DFT results

| compound | space group | case | functional | remark | result |
|---|---|---|---|---|---|
| rhombohedral Bi2Te3 | R-3m | +3% uniaxial strain along [11-20] | r2SCAN+D3(BJ) | - | min. optical phonon freq. at Γ (imag. as negative) 37.87 1/cm |
| As1 Be1 Cs1 | C2/m | - | r²SCAN | without LO-TO splitting | highest phonon wavenumber at q = 0 (without LO–TO splitting) 623 1/cm |
| Al6 In1 N7 | R3m | -0.5% uniaxial strain along [0001] | r²SCAN | - | length of lattice vector a 3.149 Å; c-axis length 54.17 Å; theoretical density 4.014 g/cm^3; nearest-neighbor distance averaged over all atoms 1.893 Å; minimum distance from Al to its nearest neighbors 1.851 Å; longest Al bond length in the first coordination shell 1.919 Å |
| SnHgS2 | P3m1 | +1% uniaxial strain along [11-20] | GGA-PBEsol | doubtful: it relaxed to a cell whose proportions differ from the given one's by over 8% | energy difference ΔE with respect to the unstrained lattice 0.560 meV/atom; stress along the uniaxial loading direction (positive for tension) 0.671 GPa |
| Ag1 S4 Sc1 Zr1 | Imma | - | GGA-PBEsol | - | average volume per atom 21.3 Å^3/atom |
| GaB3N4 | P-43m | - | DFT-LDA | - | formation energy -1.10 eV/atom |
| Al1 Cu1 Hf1 Ni1 | P6₃mc | - | GGA-PBEsol | - | C33 281.7 GPa; C44 72.56 GPa; Poisson's ratio (Voigt–Reuss–Hill average) 0.284; isotropic aggregate V_P 5.288 km s⁻¹; S-wave velocity of the polycrystalline material 2.904 km s⁻¹; Debye temperature Θ_D from the average sound velocity 396.1 K |
| Ga1 Nb1 | Cmcm | -0.5% biaxial strain in the (010) plane | TM | doubtful: the average over energy may be far from the value at the Fermi level itself, and can even change the other way | N(E) within ~0.2 eV of E_F 0.266 states/eV per atom |
| Ge2 Pd2 Y1 | I4/mmm | - | optB88-vdW | - | N(E) within ~0.2 eV of E_F 0.527 states/eV per atom |
| Al3 Mn1 Rh2 | P4/mmm | +3% biaxial strain in the (110) plane | DFT-LDA | - | net magnetic moment μ 0.39 μB per atom |
| Al2 Cu1 Mo1 | P4/mmm | - | PET-OMat-S (machine-learned potential) | - | formation energy -0.11 eV/atom |
| B6 Ga1 Ti2 | R3̄m | - | PBEsol+DMFT | - | max. long-lived d moment (PM state) 0.034 Bohr magnetons; maximum equal-time d-shell moment 1.566 Bohr magnetons; mass enhancement m*/m 1.095 |
| LiIrSe2 | P-3m1 | - | DFT-LDA | - | formation energy -0.67 eV/atom |
| ordered Rb₀.₅Na₀.₅Br | P4/nmm | - | GGA-PBEsol | - | conduction-band effective mass 0.37 m0 |
| Cs1 Na1 O1 | P4/nmm | - | DFT-LDA | doubtful: it relaxed to a cell whose proportions differ from the given one's by over 8% | formation energy -1.48 eV/atom |
| Se1 Te2 | P6₃mc | +3% uniaxial strain along [1-100], other dimensions held | HSE06+D3 | - | nearest-neighbor distance averaged over all atoms 2.864 Å; minimum distance from Te to its nearest neighbors 2.810 Å; longest Te bond length in the first coordination shell 2.999 Å |
| MnPd2PtO6 | Cmmm | - | GGA-PBEsol | - | calculated band gap 0.00 eV |
| Ru2 Ti1 | Cmmm | - | PET-OMat-S (machine-learned potential) | - | average volume per atom 14.5 Å^3/atom |
| K1 Mn1 Te2 | I4̄m2 | - | optB88-vdW | - | calculated band gap 0.00 eV |
| BeNbOsGa | F-43m | - | GGA-PBEsol | - | bulk modulus K 215 GPa |
| Nb3Ru | Fm-3m | - | DFT-LDA | - | average volume per atom 15.9 Å^3/atom |
| Al2 As1 In2 N1 Sb2 | Fmm2 | - | r²SCAN | without LO-TO splitting | highest phonon wavenumber at q = 0 (without LO–TO splitting) 616 1/cm |
| D022 TaNi₃ | I4/mmm | +2.4% biaxial strain in the (100) plane | HSE | without LO-TO splitting | highest phonon wavenumber at q = 0 (without LO–TO splitting) 258 1/cm |
| Ag2 Au3 In1 | P6̄m2 | - | DFT-LDA | - | N(E) within ~0.2 eV of E_F 0.285 states/eV per atom |